First-principles data

scandium trialuminide in Pm-3m, vacancy-mediated migration of K, substitutional on the Al site, paired with V_Al by RPBE on r²SCAN geometries (remark: not checked against measurements; activation energies built on it missed their lab check) => migration barrier (in all three dimensions) 1.65 eV, top of the highest hop in which the guest moves (above the lowest guest-vacancy pair) 1.65 eV
alpha-gallium sesquioxide in R-3c, P-for-O substitution (PO), 1×10²⁰ cm⁻³ defects in the +5 charge state, P displaced on relaxation into an interstitial–vacancy-like pair, without phonon–carrier scattering by PBEsol (partly with r²SCAN force constants) + T-matrix and Boltzmann transport (remark: the same calculation in r2SCAN missed its lab check on dopants that give free carriers; the defect's scattering is probably a little low) => mean phonon-defect scattering rate from the force-constant change alone (1.5 THz) 29 ns⁻¹, mean phonon-defect scattering rate from the force-constant change alone (2 THz) 120 ns⁻¹, mean phonon-defect scattering rate from the force-constant change alone (3 THz) 350 ns⁻¹, mean phonon-defect scattering rate from the force-constant change alone (4 THz) 230 ns⁻¹, mean phonon-defect scattering rate from the force-constant change alone (6 THz) 250 ns⁻¹, mean phonon-defect scattering rate from the force-constant change alone (8 THz) 250 ns⁻¹
bulk solid GaF3 in R-3c, etch reaction GaF3(s) + 2 C2H6(g) → GaF(C2H5)2(g) + 2 HF(g) by ωB97M-V//r²SCAN+rVV10 (remark: only r2SCAN+rVV10 has a lab check's verdict) => overall reaction energy per atom removed 4.38 eV
rhodium monosilicide in Pnma, vacancy-mediated migration of Pd, Rh-site species + V_Rh pair, cell setting b < a < c, chemical-potential range cut off by elemental precipitation or spontaneous vacancies, stability against other compounds not imposed by PBEsol on r²SCAN geometries (remark: the same calculation in r2SCAN missed its lab check; an upper bound; diffusion in real samples may be far faster) => activation energy of diffusion with equilibrium vacancies (Rh-rich) 5.74 eV, activation energy of diffusion with equilibrium vacancies (Si-rich) 3.97 eV
SnF3-NHSn(OH)3 + HF2⁻ reaction in water (Sn–N cleavage, cluster model of an oxidized Sn nitride surface), microsolvated by 3 additional H2O, etchant at 1 M, associative route (new group binds the metal first), not the lowest identified by ωB97M-V/SMD//B3LYP-D4 (remark: this method missed its lab check; the metal has fewer neighbors than in many solids, so may react far more easily than its film; the metal may hold too few waters; ωB97M-V's barriers on metals are below measured ones; forms with a further bridge, which can be much lower, were left out) => Gibbs energy barrier at 25 °C (largest rise from the reactants or any minimum reached first) 118.9 kJ/mol
amorphous indium-zinc oxide (2:1 In:Zn), O atom (bonded to 4 In; to 3 In and 1 Zn without the defect; 3.45 Å from the defect) at an O vacancy holding one H (charge -1; as H on metal; the missing O was bonded to 2 In and 1 Zn; nearest metals In at 1.4 Å, In at 2.0 Å, Zn at 3.1 Å, Zn at 3.2 Å and In at 3.7 Å) by DFT-r2SCAN (remark: not checked against measurements; a learned potential made the glass; metals trap two of the electrons, and in HSE06 such forms are almost never as stable as charge +1; includes a lasting rearrangement of the glass; without the cell's charged background, about 0.2 eV higher per unit of positive charge; with the core hole its sign may differ) => initial-state O 1s binding-energy shift (relative to its element's mean in the defect-free film) -0.17 eV, initial-state O 1s binding-energy shift (relative to the same atom without the defect) -0.02 eV
the reaction CH3CH2CH2C* → CH3CH2CHC* + H* on Si-terminated HfSi(210) (axes b < c < a) by harmonic transition-state theory on RPBE//rev-vdW-DF2 => log10 of the forward rate constant in s⁻¹ (200 °C) 7.6, log10 of the forward rate constant in s⁻¹ (300 °C) 8.5, log10 of the forward rate constant in s⁻¹ (400 °C) 9.2, log10 of the backward rate constant in s⁻¹ (300 °C, per site at unit coverages) 10.3
gaseous GaF3(SMe2), name: (dimethyl sulfide)trifluorogallium by binary-encounter-Bethe (BEB) theory on G0W0 levels//ωB97X-D3(BJ) (remark: not checked against measurements) => total electron-impact ionization cross section at 12 eV 0.0526 Å², total electron-impact ionization cross section at 15 eV 0.671 Å², total electron-impact ionization cross section at 20 eV 3.51 Å², total electron-impact ionization cross section at 30 eV 8.35 Å², total electron-impact ionization cross section at 50 eV 13.2 Å², total electron-impact ionization cross section at 70 eV 14.8 Å²
additional C atom in a-Ta75Si25, average over structural models, each at its lowest-energy site by DFT-r2SCAN (remark: a most stable site has a host atom moved to another place, and a lower one may have been missed; a learned potential made the glass) => distance from C to the nearest host atom 2.14 Å, coordination number of C 6
bixbyite In2O3 exposing an adsorbate-free (111) plane, F atom (bonded to 3 In of the surface) of reacted ClF3 (split into ClF2 (on In and O) and F (on In)), θ = 0.56 nm⁻² by r²SCAN ΔSCF on r²SCAN+rVV10 geometries (remark: its lab check passed, but had no case like this; other products may be lower) => core-level F 1s binding energy (from the vacuum level of the adsorbate-free surface, calibrated to one measured line) 689.66 eV
(V_As + H) near the interface of cation-terminated In0.5Ga0.5As(001) with overlying Al2O3, 4.9 Å into the In0.5Ga0.5As from interface 1, its upper cation-terminated (001) face against Al2O3 by DFT-HSE06 (remark: one site in one model; a metastable level; this method missed its lab check) => transition level above valence band of In0.5Ga0.5As (+1/0) 0.05 eV
clean (10-10) surface of GaN, F atom (bonded to W, and to Ga of the surface; F-W 2.17 Å, F-surface Ga 1.92 Å) of intact adsorbed WF6, θ = 1.01 nm⁻² by r²SCAN+rVV10 (remark: partly dissociated, with a bond stretched by over 18%) => height above the adsorbate-free surface's top heavy atom 1.7 Å
NH2- and H-passivated Si(100)-2×1 (one of each per dimer, NH2 lining one side of the row and H the other), surface N atom (bonded to H and Si, and to In of the adsorbate; level with the adsorbate-free surface's top heavy atom) beside the adsorbed product of the step N-H* + InMe3 → N-InMe2* + CH4, θ = 0.85 nm⁻² by PBEsol ΔSCF on r²SCAN+rVV10 geometries (remark: its lab check passed, but had no case like this; the product may have lower forms) => core-level N 1s binding energy (from the vacuum level of the adsorbate-free surface, calibrated to one measured line) 400.87 eV
short-circuited Fe/PbTiO3/Fe heterostructure (tetragonal P4mm film, all layers (001)-oriented), 17 cation planes with PbO outermost, Fe in the bcc structure strained to the film's in-plane cell, sharp-interface monodomain model by RPBE on r²SCAN+rVV10 geometries (remark: the same calculation in r2SCAN+rVV10 missed its lab check; carriers spilled into the film in r2SCAN+rVV10, so barriers and fields reflect a pinned band edge, not the interface; electrons in the film probably pin an interface's barrier; includes any change in the interface's bonding) => change in the electron barrier on polarization switching (pointing away from the electrode minus toward it) 0.67 eV
amorphous 1:3:6 indium-gallium-zinc oxide, Zn atom (bonded to 4 O; 2.81 Å from the defect) at an O vacancy holding one H (charge +1; as H on metal; the missing O was bonded to 4 Zn; nearest metals Zn at 1.8 Å, Zn at 2.1 Å, Zn at 2.7 Å, Zn at 2.8 Å and Ga at 3.5 Å) by DFT-r2SCAN (remark: not checked against measurements; a learned potential made the glass; without the cell's charged background, about 0.2 eV higher per unit of positive charge; with the core hole its sign may differ) => initial-state Zn 1s binding-energy shift (relative to its element's mean in the defect-free film) 0.38 eV, initial-state Zn 1s binding-energy shift (relative to the same atom without the defect) 0.59 eV
vanadium disilicide in P6222, V_Si–O complex, vacancy creation plus O insertion beside 1 Si and 2 V, H2O dissociating to supply O and give off H2, removed Si at the pure element's chemical potential by DFT-r2SCAN (remark: not checked against measurements) => solution energy (without zero-point energy) 2.89 eV, solution energy (with zero-point energy) 2.67 eV
amorphous In-Ga-Zn oxide (In:Ga:Zn = 2:1:3), O atom (bonded to 4 Zn; 3.69 Å from the defect) at interstitial H (charge +1; as a hydroxyl; nearest metals Zn at 2.3 Å, Zn at 2.5 Å, Zn at 2.5 Å, Zn at 2.6 Å and Ga at 2.8 Å) by DFT-r2SCAN (remark: not checked against measurements; a learned potential made the glass; without the cell's charged background, about 0.2 eV higher per unit of positive charge; with the core hole its sign may differ) => initial-state O 1s binding-energy shift (relative to its element's mean in the defect-free film) -0.10 eV, initial-state O 1s binding-energy shift (relative to the same atom without the defect) 0.41 eV
vacancy on the C site near the SiO2-on-4H-SiC(11-20) interface, 0.7 Å past interface 1 into 4H-SiC, position bonded to 4 silicon atoms by HISS (remark: one site in one model; the defect moves or rebonds away from this site; includes a wider rearrangement of the stack; the same calculation in HSE06 missed its lab check) => transition level above valence band of 4H-SiC (+1/0) 1.93 eV, transition level above valence band of 4H-SiC (0/-1) 3.28 eV
SiH(GeH3)(OH)-H + H2O (aqueous Si-H cleavage, SiGe cluster model), +3 explicit H2O, pure H2O, associative by ωB97M-V/SMD//B3LYP-D4 (remark: this method missed its lab check; the change with temperature is unreliable) => Gibbs energy barrier at 80 °C (largest rise from the reactants or any minimum reached first) 117.6 kJ/mol, log10 of the Eyring rate per bond in s⁻¹ (80 °C, in pure water) -4.5, Gibbs energy barrier at 160 °C (largest rise from the reactants or any minimum reached first) 131.4 kJ/mol, log10 of the Eyring rate per bond in s⁻¹ (160 °C, in pure water) -2.9
Q³ α-cristobalite SiO2(101) surface (4.9 SiOH nm⁻²), band of the O-H stretch of weakly hydrogen-bonded OH bonded to Si (the higher in wavenumber of 2 such; 3 modes per cell) at the reacting site before the step O-H* + RuCpEt(CO)2 → O-Ru(C5H5)(CO)2* + C2H6, in-plane cell area of 1.6 nm² by r²SCAN+rVV10 (remark: such values missed their lab check in r2SCAN+rVV10) => harmonic wavenumber (intensity-weighted mean) 3773 cm-1, harmonic wavenumber with D in place of H 2747 cm-1
gaseous InCl2(OMe), name: dichloro(methoxo)indium by binary-encounter-Bethe (BEB) theory on Hartree-Fock orbitals with an ωB97M-V threshold (remark: this method missed its lab check) => peak total electron-impact ionization cross section 14.0 Å²
polar Pca2_1 HfO2(001) slab between the Ti faces of two TiN(111) electrodes shorted together, 8 cation planes thick, rock-salt TiN strained to fit the film, abrupt single-domain model, polarization counted from cubic fluorite, with 1/2 F added for each outermost cation at its top interface, polarized toward the top interface by PBEsol on r²SCAN+rVV10 geometries (remark: not checked against measurements) => shift of the top interface's electron barrier from the stoichiometric interface's -0.44 eV
InGaZnO4 (amorphous), reaction In-O + HBr → In-Br + H-O of one molecule with one In-O bond, averaged over 3 representative bonds by r²SCAN+rVV10 (remark: this method missed its lab check on reaction energies; a learned potential made the glass; the search is unsure in glasses with a metal; at some sites the attacked bond doesn't fully break) => reaction energy (from the free gas and the empty glass, negative if favourable) 1.56 eV
single N atom adsorbed on Ru(0001) with 1.3 preadsorbed hexafluoroacetylacetonate ligands per nm², 1.59 nm² cell, hfac: hexafluoroacetylacetonate by optB88-vdW//rev-vdW-DF2 (remark: the same calculation in rev-vdW-DF2 missed its lab check on clean surfaces) => formation energy (against NH3(g) and H2(g)) -0.43 eV